harmonic transition-state theory on optB88-vdW//rev-vdW-DF2 gives the reaction I2* → 2 I* on Si-terminated MnP-type RhSi(011) (axes b < a < c) precovered with 8.8 Cl per nm² (cell cross-section 1.58 nm^2) (remark: the same calculation in rev-vdW-DF2 missed its lab check on clean surfaces' barriers; the saddle has no imaginary mode on a rigid slab) a log10 of the rate constant of the forward reaction in s⁻¹ at 200 °C of 5.8, a log10 of the rate constant of the forward reaction in s⁻¹ at 300 °C of 6.9, a log10 of the rate constant of the forward reaction in s⁻¹ at 400 °C of 7.7 and a log10 of the reverse rate constant in s⁻¹ at 300 °C, per site at unit coverages of -2.4.
r2SCAN+rVV10 predicts that the short-circuited Ru(0001)/Pca2_1-Hf0.5Zr0.5O2(111)/Ru(0001) heterostructure (6 cation planes thick, ordered alloy, hcp Ru strained to fit the film, abrupt single-domain model, polarization counted from cubic fluorite, with Sn in place of all the outermost cations at its top interface, polarized away from the top interface, planes counted from the interface that the polarization points away from) (remark: not checked against measurements; the film became distorted at an interface) has an out-of-plane component of the cation–anion relative polar displacement for cation layer 1 of 0.20 angstrom, an out-of-plane component of the cation–anion relative polar displacement for cation layer 2 of 0.12 angstrom, an out-of-plane component of the cation–anion relative polar displacement for cation layer 3 of 0.14 angstrom, an out-of-plane component of the cation–anion relative polar displacement for cation layer 4 of 0.14 angstrom, an out-of-plane component of the cation–anion relative polar displacement for cation layer 5 of 0.14 angstrom and an out-of-plane component of the cation–anion relative polar displacement for cation layer 6 of 0.19 angstrom.
harmonic transition-state theory on RPBE//rev-vdW-DF2 predicts that Al(C2H5)3F* dissociation to Al(C2H5)3* + F* on the (110) face of Al-terminated D0₂₃ (ZrAl3-type) ZrAl3 (remark: further bonds break past the saddle) has a log10 of the rate constant of the forward reaction in s⁻¹ at 200 °C of 4.1, a log10 of the rate constant of the forward reaction in s⁻¹ at 300 °C of 5.7, a log10 of the rate constant of the forward reaction in s⁻¹ at 400 °C of 6.9 and a log10 of the reverse rate constant in s⁻¹ at 300 °C, per site at unit coverages of 9.7.
HISS predicts that an O monovacancy near the interface of Al2O3-capped, Ga-terminated GaAs(001) (5.9 Å into the amorphous Al2O3 from interface 2, the lower cation-terminated (001) face of GaAs against Al2O3, at a site bonded to 3 Al) (remark: one site in one model; a metastable level in HSE06; the same calculation in HSE06 missed its lab check) has an ε(+1/0) − E_VBM, GaAs of 1.19 eV.
RPBE ΔSCF on r2SCAN+rVV10 geometries gives an O atom (bonded to C, and to W of the surface) of intact adsorbed RuCpEt(CO)2 on bare W(110) (coverage 0.88 per nm²) (remark: not checked against measurements) a core-level O 1s binding-energy shift (relative to O bonded to C in gaseous RuCpEt(CO)2, after adding the adsorbate-free surface's work function) of -3.02 eV.
G0W0@ωB97X-D3(BJ)//ωB97X-D3(BJ) predicts that gaseous VO(OMe) (name: methoxooxovanadium) (remark: not checked against measurements) has a BE of occupied level 7 (levels counted from the highest, degeneracies grouped) of 21.9 eV, a BE of occupied level 8 (levels counted from the highest, degeneracies grouped) of 26.8 eV and a BE of occupied level 9 (levels counted from the highest, degeneracies grouped) of 30.1 eV.
DFT-r2SCAN gives C on La's site in hexagonal La2O3 (P-3m1) (net spin 1 μB at charge +2 and 0 μB at charge +1) (remark: the same atoms are lower as another defect; such barriers missed their lab check, and real ones can be far lower) a ΔE_b for electron capture, q = +2 (classical, from potential energy curves along the configuration coordinate) of 1.08 eV.
HSE06 on r2SCAN geometries predicts that an O atom (of a hydroxyl; neighbours Zn at 2.08 Å (which has 4 O), Zn at 2.08 Å (4 O), In at 2.17 Å (6 O); H at 0.987 Å; 0.99 Å from the defect) at interstitial H (charge +1; as a hydroxyl; nearest metals Zn at 2.5 Å, Zn at 2.5 Å, In at 2.6 Å, In at 2.7 Å and In at 2.8 Å) in a-In–Ga–Zn–O with cation ratio In:Ga:Zn = 1:3:2 (remark: such values missed their lab check; a learned potential made the glass) has a ¹⁷O NMR quadrupolar coupling parameter C_Q of -5.09 MHz and an EFG asymmetry parameter η of 0.24.
harmonic transition-state theory on optB88-vdW//rev-vdW-DF2 gives the reaction Co(iPr-dad)* → Co* + iPr-dad* on Co/Si-terminated CoSi2(110) (iPr-dad: 1,4-diisopropyl-1,4-diazabutadiene) (remark: the same calculation in rev-vdW-DF2 missed its lab check on barriers; no saddle was found on the path) a log10 of the rate constant of the forward reaction in s⁻¹ at 200 °C of 8.5, a log10 of the rate constant of the forward reaction in s⁻¹ at 300 °C of 9.4, a log10 of the rate constant of the forward reaction in s⁻¹ at 400 °C of 10.1 and a log10 of the reverse rate constant in s⁻¹ at 300 °C, per site at unit coverages of 7.0.
DFT-PBEsol gives a 4-atom In cluster on TiN(111) terminated by a complete F layer at the positions of the next N layer (adsorption only, no surface reaction) (remark: the same calculation in r2SCAN+rVV10 missed its lab check; an idealized termination) a heaped or upright form energy, taken relative to the flat-lying form of 0.37 eV.
r2SCAN+rVV10 predicts that the etch step *NH + HF(g) → F (on 1 Ga) + *NH-H (HF splitting its H-F bond) on GaN(10-10), with one OH on each top Ga and one H on each top N (0.99 nm² cell) has a new N-H bond length in the product of 1.03 angstrom.
PBEsol on HSE06 geometries gives the titanium–oxygen complex (Ti_Hf–O_i) in HfO2 (Pca2_1) (charge -1, spin 1/2, about C1 symmetry, nucleus: Hf with 8 O at 2.08 to 2.46 Å, 2.09 Å from the atom with the most spin) (remark: this charge is never the stable one; the electron may be partly the host's own; the isotropic part lacks core polarization) an isotropic hyperfine coupling constant of ¹⁷⁷Hf of -18.4 MHz and an axial part (A∥ − A_iso)/2 of the ¹⁷⁷Hf hyperfine tensor of 0.83 MHz.
r2SCAN+rVV10 gives the reaction CH3* + H* → CH4(g) (recombinative desorption) at two bonded surface atoms (Ga-CH3 and N-H) on otherwise clean GaN(10-10) having one magnesium atom in the nearest like top site not bonded to the site (periodic surface cell, 1.32 nm²) a transition-state Bader charge of the reacting Ga atom of 1.65 e, a transition-state Bader charge of the reacting N atom of -1.62 e, a transition-state Bader charge of the reacting H atom of 0.35 e and a transition-state Bader charge of the reacting C atom of -0.46 e.
DFT-r2SCAN gives a silicon-on-aluminum substitution (Si_Al) in OsAl (Pm-3m) (element-rich limits at μ_i = μ_i(pure element) or where a vacancy formation energy reaches zero, other compounds neglected) (remark: not checked against measurements) a defect formation energy of dissolved Si, Os-rich chemical potentials, bulk Si reference of -1.13 eV and a defect formation energy of dissolved Si, Al-rich chemical potentials, bulk Si reference of -0.24 eV.
r2SCAN+rVV10 gives m-phase HfO2 (P21/c) containing scandium at 9.38% and vanadium at 9.38% of all cations (zero stress, one Hf26Sc3V3O64 special quasirandom structure (SQS)) an effective coordination number of Sc of 6.1, a mean bond length of scandium atoms of 2.124 angstrom, an effective coordination number of Hf of 6.5, a mean bond length of hafnium atoms of 2.115 angstrom, an effective coordination number of V of 4.5 and a mean bond length of vanadium atoms of 1.828 angstrom.
RPBE//rev-vdW-DF2 gives Ir(Me-amd)(CO)2(ads) → Ir(CH3NC(CH3)NCH2)(CO)2(ads) + H(ads) on the Ir(111) surface precovered with 6.2 CN per nm² (1.61 nm² cell, Me-amd: N,N'-dimethylacetamidinate) (remark: the layer rearranges into a higher form than its reference, and a lower one may exist; the search may have missed a lower arrangement of the layer; the top lies below the separated reactants or products) an E_TS − E_IS, with the adsorbed reactant as initial state of 1.20 eV, a reverse activation barrier from the separately adsorbed products of -1.58 eV and a transition-state energy referenced to the vapour-phase reactant of -1.81 eV.
PBEsol on r2SCAN+rVV10 geometries predicts that an unsupported 8-cation-layer (011) slab cleaved from ferroelectric o-ZrO2 (Pca21) (1 by 2 cell, polar axis c, positive face takes up 3 OH⁻ and negative face an equal number of H⁺ per 76 Å² cell) (remark: not checked against measurements; includes the effect of the field from its faces' net charge; the bare film is only metastable; it may have no barrier to the lower form; only metastable) has a formation energy per pair of surface charges from the clean film and H2O (negative when energetically favoured) of -2.247 eV.
DFT (LDA) predicts that Sn-doped antipolar orthorhombic Pbca ZrO2 with 6.25% of the cation sites occupied by Sn (epitaxially strained to the (001) plane of the polar phase at -2% biaxial strain, in its own lowest-energy orientation, single Zr30Sn2O64 SQS) (remark: not checked against measurements) has an energy above the polar Pca2_1 film of -40.7 meV per formula unit.
r2SCAN molecular dynamics predicts that one impact of a neutral 35 eV Ar atom on freestanding 1L h-BN (perpendicular impact aimed 0.71 Å off a top B and 0.73 Å off a top N, slab held at 0 K, depths counted downward from the highest host atom, negative above it) (remark: one trajectory, not a mean) has a r(projectile–nearest atom) at t = 1 fs of 3.49 angstrom, a r(projectile–nearest atom) at t = 6 fs of 2.86 angstrom, a r(projectile–nearest atom) at t = 11 fs of 2.24 angstrom, a r(projectile–nearest atom) at t = 16.4 fs of 1.68 angstrom, a r(projectile–nearest atom) at t = 21.9 fs of 1.39 angstrom and a r(projectile–nearest atom) at t = 25.6 fs of 1.51 angstrom.
HSE06 on r2SCAN geometries predicts that an O atom (bonded to 1 In and 3 Zn; 2.77 Å from the defect) at an O vacancy (charge 0; the missing O was bonded to 4 Zn; nearest metals Zn at 1.2 Å, Zn at 1.5 Å, Zn at 2.6 Å, Zn at 3.0 Å and Zn at 3.0 Å) in amorphous In-Zn oxide (In:Zn = 1:3) (remark: such values missed their lab check; a learned potential made the glass; it may ionize in a larger cell; includes a lasting rearrangement of the glass) has a ¹⁷O NMR quadrupolar coupling parameter C_Q of 2.81 MHz.
LAK on r2SCAN geometries gives a Zn atom (neighbours O at 1.89, 1.93 and 1.98 Å; H at 1.74 Å; nearest metal Ga at 2.93 Å; 1.74 Å from the defect) at an O vacancy holding one H (charge 0; as H on metal; the missing O was bonded to 2 Ga and 1 Zn; nearest metals Ga at 1.8 Å, Zn at 2.0 Å, Ga at 2.2 Å, Ga at 2.6 Å and Ga at 2.8 Å) in amorphous Ga-Zn-O with Ga:Zn = 5:1 (remark: not checked against measurements; a learned potential made the glass; it may ionize in a larger cell; the isotropic part lacks core polarization; this form is never the stable one in HSE06) a Fermi contact term a_iso for ⁶⁷Zn of 44.1 MHz, a smallest-magnitude principal value of the ⁶⁷Zn hyperfine tensor of 40.4 MHz, a ⁶⁷Zn hyperfine principal value (intermediate in magnitude) of 40.7 MHz and a ⁶⁷Zn HFC tensor principal value of greatest magnitude of 51.2 MHz.
r2SCAN+rVV10 gives a C atom (in C5H9N2, which has no bond to the surface; bonded to H and 2 N) of reacted 1,3-dimethylimidazol-2-ylidene (turned into C5H9N2 (with H from the slab, with no bond to the surface)) on amorphous SiO2 slab with 2.1 –OSiMe3/nm² and 2.1 OH/nm² on its surface (surface coverage 0.69 nm⁻²) (remark: one small patch, and a learned potential made the glass; the surface is metastable, as it has a lower form; other products may be lower) a bonded C–H distance of 1.10 angstrom, a bonded C–N distance of 1.33 angstrom and a height relative to the topmost heavy atom of the surface before adsorption of -1.6 angstrom.
rev-vdW-DF2 gives a bilayer of α-In2Se3-type In2Te3 (fourfold side down) on α-In2Se3-type In2Te3 (fourfold side up) sliding from AcBbA BaAcB to AcBbA CbBaC stacking (site order: bottom to top, uppercase = anion) (remark: not checked against measurements; sensitive to the choice of valence shells) an interlayer binding energy (in AcBbA CbBaC stacking) of 16.41 meV/Å².
DFT-r2SCAN gives an O atom (neighbours Zn at 1.98 Å (which has 3 O), In at 2.05 Å (3 O), In at 2.20 Å (6 O), Zn at 2.38 Å (5 O); 2.9 Å from the defect) at an O vacancy holding one H (charge -1; as H on metal; the missing O was bonded to 1 In and 2 Zn; nearest metals Zn at 1.9 Å, Zn at 2.0 Å, In at 2.4 Å, In at 2.7 Å and Zn at 2.8 Å) in amorphous In-Ga-Zn oxide (In:Ga:Zn = 5:1:6) (remark: such values missed their lab check; a learned potential made the glass; metals trap two of the electrons, and in HSE06 such forms are almost never as stable as charge +1) a ¹⁷O NMR quadrupolar coupling parameter C_Q of -2.18 MHz and an EFG asymmetry parameter η of 0.72.